Computed values

Crystal	Theory	Segregation energy normalized by the number of defects [eV]	Excess volume ΔV/A [Å]
Σ13(320) Mo grain boundary with S at interstitial site 2	PET-MAD (a learned potential)	-2.15	0.387